Calculated properties

DFT-r2SCAN run on ScMg2In4 (space group Cmmm, No. 65) finished: elastic stiffness constant C44 = 26.7 GPa, elastic stiffness constant C55 = 31.3 GPa, elastic stiffness constant C66 = 34.5 GPa